{"formula": "double perovskite BiLaO6Sr2", "case": "at 300 K", "xc": "DFT (r2SCAN)", "frequency below which heat is carried in 100 nm grains (50%) [cm-1]": 55, "frequency below which heat is carried in 100 nm grains (90%) [cm-1]": 185}
{"formula": "S4SiZn2", "sg": "I-42m", "case": "at 300 K", "xc": "DFT (r2SCAN)", "lattice thermal conductivity [W/(m K)]": 13, "isotopically pure lattice thermal conductivity [W/(m K)]": 14, "lattice thermal conductivity in 100 nm grains [W/(m K)]": 5.1, "lattice thermal diffusivity [mm²/s]": 7.7, "isochoric heat capacity [MJ/(m³ K)]": 1.73, "heat capacity weighted anharmonic linewidth percent of frequency": 1.6}
{"formula": "OI-HfO2", "case": "hole carriers", "xc": "HSE06 + spin-orbit coupling", "Seebeck coefficient at 900 K (doping 1e+18 per cm³) [μV/K]": 866, "Seebeck coefficient at 900 K (doping 1e+19 per cm³) [μV/K]": 667, "Seebeck coefficient at 900 K (doping 1e+20 per cm³) [μV/K]": 469, "Seebeck coefficient at 900 K (doping 1e+21 per cm³) [μV/K]": 275}
{"formula": "Ba3Hf2Se7 (barium hafnium selenide)", "sg": "I4/mmm", "xc": "r2SCAN+rVV10 and r2SCAN", "hole Frohlich coupling": 2.43, "hole polaron binding [meV]": 54, "hole polaron mass [m_e]": 1.3, "mean longitudinal polar phonon [meV]": 22}
{"formula": "LaCoRuO6", "sg": "P312", "xc": "r2SCAN+U", "site moments (Co) [μB]": -0.09, "site moments (Ru) [μB]": 1.14, "site moments (O) [μB]": 0.07}
{"formula": "L12 Mn3Sb", "sg": "Pm-3m", "xc": "DFT (r2SCAN)", "rms displacement along one axis at 0 K (Mn) [Å]": 0.048, "rms displacement along one axis at 0 K (Sb) [Å]": 0.036}
{"formula": "elpasolite F6GaKRb2", "sg": "Fm-3m", "case": "free carriers (electrons)", "xc": "HSE06 + spin-orbit coupling", "highest power factor over relaxation time (300 K) [×10¹⁰ W/(m K² s)]": 3.0, "highest power factor over relaxation time (600 K) [×10¹⁰ W/(m K² s)]": 8.3, "highest power factor over relaxation time (900 K) [×10¹⁰ W/(m K² s)]": 15}
{"formula": "La2BiInO7", "sg": "Imma", "xc": "DFT (r2SCAN)", "remark": "without LO-TO splitting", "top optical phonon [cm⁻¹]": 645}
{"formula": "WGe2", "sg": "I4/mmm", "case": "holes", "xc": "HSE06 + spin-orbit coupling", "Seebeck coefficient at 300 K (doping 1e+18 per cm³) [μV/K]": -6, "Seebeck coefficient at 300 K (doping 1e+19 per cm³) [μV/K]": -6, "Seebeck coefficient at 300 K (doping 1e+20 per cm³) [μV/K]": -5, "Seebeck coefficient at 300 K (doping 1e+21 per cm³) [μV/K]": 10}
{"formula": "Mg4MnO5", "sg": "C2/m", "xc": "r2SCAN+U", "percent change of axes for 1 percent of volume (a)": 0.32, "percent change of axes for 1 percent of volume (b)": 0.34, "percent change of axes for 1 percent of volume (c)": 0.33}
{"formula": "WO3 (tungsten oxide)", "sg": "P2_12_12_1", "xc": "DFT (r2SCAN)", "remark": "signs depend on the cell's orientation", "piezoelectric strain coefficient (d14) [pC/N]": 5.7, "piezoelectric strain coefficient (d25) [pC/N]": -3.2, "piezoelectric strain coefficient (d36) [pC/N]": 1.5}
{"formula": "BrO2U", "sg": "Cmcm", "xc": "r2SCAN+rVV10 and HSE06", "electronic permittivity": 4.62, "ionic permittivity": 9.74, "refractive index": 2.15, "birefringence": 0.148, "reflectance below the gap": 0.133, "electronic polarisability [Å³ per formula unit]": 10.8}